## h-BN (space group P63/mmc), vacancy of N, net spin 0 μB at charge +1 and 1 μB at charge 0
HSE06 results
remark: such values missed their lab check
emission width at 0 K (electron capture at charge +1): 0.40 eV
emission width at 0 K (hole capture at charge 0): 0.58 eV

## clean (111) surface of iridium, band of the rock of CH3 bonded to N (mixed with the antisymmetric N-C stretch of CH3 bonded to N; the 3rd highest in wavenumber of 4 such; 5 modes per cell) at the reacting site after the step Hf(NMe2)4 → Hf(NMe2)3* + NMe2*, simulation cell of 1.0 nm²
r²SCAN+rVV10 results
remark: such values missed their lab check in r2SCAN+rVV10; the product may have lower forms
harmonic wavenumber (intensity-weighted mean): 1141 cm-1
harmonic wavenumber with D in place of H: 944 cm-1

## initially bare monoclinic HfO2(-111), then modified (O replaced by 2 Cl: 5.3 per nm²), recoil ejection of HfCl2 from the surface, kick along the outward normal to the group HfCl2 as a whole with ligands that it shared with its neighbours, which has 4 Hf-O and 2 Cl-Hf bonds to the surface and whose Hf lies 5.73 Å below the highest atom, 1.31 nm² cell at 0 K
r²SCAN results
mean Bader charge of the O bonded to it (before the kick): -1.29 e

## β-Ga2O3 (space group C2/m), Ca on Ga's site next to Si on Ga's site, charge 0, at a 6-fold site of Ga and a 4-fold site of Ga, C1 symmetry, local vibrational mode: the 2nd highest of 4
r²SCAN results
remark: its lab check passed, but had no case like this
harmonic wavenumber: 898 cm-1
harmonic wavenumber (³⁰Si in place of ²⁸Si at the defect's Si): 887 cm-1
harmonic wavenumber (¹⁸O in place of ¹⁶O at an O 1.65 Å from the defect's Si): 882 cm-1

## wurtzite-type ZnO containing Al at 8.33% of cation sites and charge-balancing cation vacancies at 4.17% of cation sites, fully relaxed, single Zn42Al4O48 SQS
r²SCAN+rVV10 results
mean Bader charge of O: -1.34 e

## Si-N cleavage reaction in silicon nitride wet etching by aqueous OH⁻ (model cluster Si(OH)3-NHSiH3), extra explicit waters: 4, etchant: 1 M, mechanism: associative
LC-ωPBE-D3(BJ)/SMD//B3LYP-D4 results
remark: this method missed its lab check
Gibbs energy of the reactant complex relative to the separated reactants (25 °C): -16.5 kJ/mol
Gibbs energy of the first transition state relative to the separated reactants (Si-O forms and H transfer, 25 °C): 45.0 kJ/mol
Gibbs energy of the first intermediate relative to the separated reactants (adduct, 25 °C): 16.0 kJ/mol
Gibbs energy of the second transition state relative to the separated reactants (H transfer, 25 °C): 45.0 kJ/mol
Gibbs energy of the second intermediate relative to the separated reactants (adduct, 25 °C): 29.1 kJ/mol
Gibbs energy of the product complex relative to the separated reactants (25 °C): -42.4 kJ/mol

## monoclinic zirconium dioxide, nearest-neighbor Sc_Zr–Al_Zr pair, charge -1, spin 1/2, about C1 symmetry, nucleus: Zr with 7 O at 2.05 to 2.30 Å, 4.76 Å from the atom with the most spin
HSE06 results
remark: this charge is never the stable one; the isotropic part is numerically unsure by about 3 MHz; the isotropic part lacks core polarization
isotropic ⁹¹Zr hyperfine coupling a: -0.26 MHz

## β-Si3N4(0001) with surface densities of 6.0 nm⁻² for NH2 and 6.0 nm⁻² for NH, band of the rock of NH2 bonded to Si (4 modes per cell) at the reacting site before the step Ru(chd)(CO)3 → Ru(chd)(CO)2* + CO (chd = 1,3-cyclohexadiene), simulation cell of 1.5 nm²
GGA-PBEsol results
remark: not checked against measurements; less sure, as it couples to atoms that were held
infrared intensity (per cell, field normal to the surface): 3.2 km/mol

## single-electron reduction of the [MoO2Cl2(OH)(H2O)]⁻ anion to the [MoOCl2(OH)3]²⁻ dianion in aqueous solution
ωB97M-V/SMD//B3LYP-D4 with no outer waters and a literature proton hydration energy results
remark: this method missed its lab check; the method's mean absolute error on like measurements is 0.49 V
standard reduction potential vs SHE: -0.18 V

## tungsten carbide (space group P-6m2), WC structure, strained along the (10-10) normal, in-plane lattice vectors fixed
r²SCAN results
strain energy (at 18% tensile strain): 542.1 meV/atom
strain energy (at 21% tensile strain): 688.6 meV/atom
strain energy (at 24% tensile strain): 835.7 meV/atom
strain energy (at 27% tensile strain): 977.3 meV/atom

## the gas-phase addition CrO2Cl2 + NH3 → CrO(NH2)(OH)Cl2
r²SCAN-D4//ωB97X-D3(BJ) results
remark: not checked against measurements; spin-contaminated; hybrids probably favor this open-shell state too much
reaction enthalpy at 298 K: 56.3 kJ/mol

## gas-phase dissociative ionization e⁻ + Cu(acac)(thf) → Cu(acac)⁺ + THF + 2 e⁻, acac: acetylacetonato, thf: tetrahydrofuran
PBE0-D3(BJ)//ωB97X-D3(BJ) results
remark: not checked against measurements; the double hybrid and the other functionals disagree
thermochemical threshold energy at 0 K: 8.34 eV

## quartz (silica) (space group P3_221), nearest-neighbor Na_i–S_O pair, charge 0, spin 1/2, about C1 symmetry, nucleus: O with 2 Si at 1.59 to 1.69 Å, 1.69 Å from the atom with the most spin
DD-PBE0 on HSE06 geometries results
isotropic ¹⁷O hyperfine coupling a: -157 MHz
axial ¹⁷O hyperfine coupling b (A∥ = a + 2b): -11.8 MHz
quadrupole coupling eQVzz/h of ¹⁷O: -5.12 MHz
net spin on the atom (in its Voronoi cell): 0.091 electrons

## C interstitial near the interface of SiO2 on the (0001) and (000-1) faces of 4H-SiC, model 3, 0.6 Å into the amorphous SiO2 from interface 2, the C face, (000-1), of 4H-SiC against SiO2, bonded to 1 C + 1 O at charge +2, bonded to 1 C + 1 H + 2 Si at charge -2, Fermi level at the VBM of 4H-SiC, against graphite
HSE06 results
remark: one site in one model; includes a wider rearrangement of the stack; not converged with the cell's size; not checked against measurements
formation energy (charge +2): 1.78 eV

## vanadium aluminum carbide (space group P6_3/mmc), interstitial B diffusion, highest-energy transition state of (001) in-plane migration, B with 4 Al and 2 V neighbors
r²SCAN results
remark: rough, from a coarse k-mesh
relaxation volume: 5.2 Å³

## CH2CHCHCO adsorbed on Al/Ru-terminated RuAl(110)
optB88-vdW//rev-vdW-DF2 results
remark: the same calculation in rev-vdW-DF2 missed its lab check
adsorption energy (negative if bound): -2.66 eV
formation energy (against CH4(g), H2O(g) and H2(g)): 3.65 eV

## hexagonal lanthana, Ni_La center, charge -2, spin 1/2, about C1 symmetry, nucleus: O with 4 La at 2.32 to 2.69 Å, 3.36 Å from the atom with the most spin
r²SCAN on HSE06 geometries results
remark: in a test radical the isotropic part was over 25% off the all-electron value
isotropic ¹⁷O hyperfine coupling a: -4.25 MHz
axial ¹⁷O hyperfine coupling b (A∥ = a + 2b): -2.07 MHz

## amorphous gallium zinc oxide with an atomic Ga:Zn ratio of 1:2, O atom (bonded to 3 Ga; 2.47 Å from the defect) at an O vacancy with one H 3.8 Å away (charge -1; as H on metal; the missing O was bonded to 2 Ga and 1 Zn; the metals nearest to the vacant site are Zn at 1.7 Å, Ga at 1.8 Å, Zn at 2.1 Å, Zn at 2.4 Å and Zn at 2.8 Å)
HSE06 on r²SCAN geometries results
remark: such values missed their lab check; a learned potential made the glass; metals trap two of the electrons, and in HSE06 such forms are almost never as stable as charge +1
quadrupole coupling C_Q of ¹⁷O: 6.37 MHz

## amorphous In-Ga oxide (In:Ga = 2:1), O atom (bonded to 2 In and 2 Ga at 1.86 to 2.26 Å), defect-free, quenched sample 8
LAK on r²SCAN geometries results
remark: such values missed their lab check; a learned potential made the glass
quadrupole coupling C_Q of ¹⁷O: -2.34 MHz

## zinc telluride (space group F-43m), mode I cleavage on (100), cleaved between atomic layers 1.53 Å apart, one surface Zn-terminated and the other Te-terminated
PBEsol on rescaled r²SCAN geometries results
remark: not checked against measurements
peak traction (in rigid separation, estimated at r2SCAN's peak opening): 15.7 GPa

## Si–O bond cleavage in Si(OH)F2-OSiH3 (a cluster model of SiO2) by HF in aqueous solution, 4 added explicit waters, c(etchant) = 1 mol/L, associative path instead of the lowest path located
PBE0-D3(BJ)/SMD//B3LYP-D4 results
remark: this method missed its lab check
Gibbs energy barrier at 25 °C (largest rise from the reactants or any minimum reached first): 41.6 kJ/mol

## molybdenum mononitride (space group Pnma), vacancy-mediated migration of Nb, Mo-site substitution plus Mo vacancy, b < c < a cell convention
optB86b-vdW on r²SCAN geometries results
remark: not checked against measurements; the perfect host can distort, which makes this less sure; activation energies built on it missed their lab check
migration barrier (along [010]): 3.12 eV
upper bound on the migration barrier (in all three dimensions): 3.12 eV
top of the highest hop in which the guest moves (above the lowest guest-vacancy pair): 2.65 eV

## SiC (space group F-43m), F on C's site at the Si core of the 90° Shockley partial, Burgers vector 1/6⟨112⟩, line along ⟨110⟩, glide plane (111), core structure: glide set, with the double-period reconstruction, one defect per 12.3 Å of line
r²SCAN results
remark: this method missed its lab check in Si; an electronic state is unsure
binding energy to the dislocation (positive if they attract, Fermi level at mid-gap, charge +1 at the core and +2 in the bulk): 2.24 eV
binding energy to the dislocation (positive if they attract, charge +2): 1.52 eV
binding energy to the dislocation (positive if they attract, charge +1): 2.25 eV

## zinc-blende GaAs (space group F-43m), Cu on Ga's site next to S on As's site, charge -1, C3v symmetry
r²SCAN results
bond length S-Cu (at the defect, 64-site cell, one k-point): 2.348 Å
net spin moment: 0 μB

## Al3Ni5 (space group Cmmm), random vacancies on the Al sublattice, 6.2 per 100 lattice sites, i.e. 17% of the Al sublattice, ferromagnetic initialization, static lattice, directionally averaged, two-current model
LDA + Kubo-Greenwood on PBEsol geometries results
remark: spin mixing could raise it
residual resistivity: 73.9 μΩ cm
residual resistivity per defect concentration: 12 μΩ cm per % of sites

## the intermediate in the aqueous oxidation of the Si-As bond of SiH2(OH)-AsH2 (a cluster model of arsenic-doped silicon) by H2O2 with HF, 3 further explicit waters, etchant at 1 mol/L, its parts already together, multistep oxidation; at this point: adduct
ωB97M-V/SMD//B3LYP-D4 results
Si-As Wiberg bond order (bond to the leaving group): 0.71
intrinsic atomic orbital charge on the central Si: 1.07 e
intrinsic atomic orbital charge on the leaving As: -0.24 e

## amorphous indium zinc oxide with an atomic In:Zn ratio of 5:1, In atom (bonded to 6 O; 2.81 Å from the defect) at interstitial H (charge +1; as a hydroxyl; nearest metals In at 2.6 Å, In at 2.7 Å, In at 2.7 Å, In at 2.8 Å and In at 2.8 Å)
HSE06 on r²SCAN geometries results
remark: such values missed their lab check, which had only other elements; a learned potential made the glass
quadrupole coupling C_Q of ¹¹⁵In: -145 MHz

## dissociation of adsorbed CH2C(O)CHC(O)O into adsorbed CHC(O)CHC(O)O and H on Rh(100)
harmonic transition-state theory on optB88-vdW//rev-vdW-DF2 results
remark: the same calculation in rev-vdW-DF2 missed its lab check on barriers
log10 of the forward rate constant in s⁻¹ (200 °C): 5.2
log10 of the forward rate constant in s⁻¹ (300 °C): 6.6
log10 of the forward rate constant in s⁻¹ (400 °C): 7.6
log10 of the backward rate constant in s⁻¹ (300 °C, per site at unit coverages): 8.1

## the reaction CH3CH2I* → CH2CH2I* + H* on Ru(0001) precovered with 2.9 PF3 per nm², 1.02 nm² cell
harmonic transition-state theory on r²SCAN+rVV10//rev-vdW-DF2 results
remark: the same calculation in rev-vdW-DF2 missed its lab check on clean surfaces' barriers; an adsorbed state may be short-lived
log10 of the backward rate constant in s⁻¹ (300 °C, per site at unit coverages): 3.6

## ZrSiO4 (space group I41/amd), F on O's site next to a vacancy of O, charge -1, atom: F with 2 Zr at 2.09 to 2.28 Å, 1 O at 2.42 Å and 1 Si at 2.42 Å, part of the defect
HSE06 ΔSCF on r²SCAN geometries results
remark: such values missed their lab check, which had only other elements
core-level F 1s binding-energy shift (relative to F on O's site at charge +1): -3.58 eV

## amorphous In-Zn oxide (In:Zn = 1:5), O atom (bonded to 4 Zn at 1.91 to 2.14 Å), defect-free, quenched sample 5
LAK on r²SCAN geometries results
remark: such values missed their lab check; a learned potential made the glass
quadrupole coupling C_Q of ¹⁷O: 2.69 MHz

## the transition state of the gas-phase silylation SiBr4 + Si2Cl6 → SiBr3SiCl3 + SiBrCl3, singlet path
ωB97X-D3(BJ) results
Si-Br distance (breaking bond): 2.34 Å
Si-Br Mayer bond order (breaking bond): 0.80
Si-Si distance (breaking bond): 3.15 Å
Si-Si Mayer bond order (breaking bond): 0.31
Si-Si distance (forming bond): 3.19 Å
Si-Si Mayer bond order (forming bond): 0.31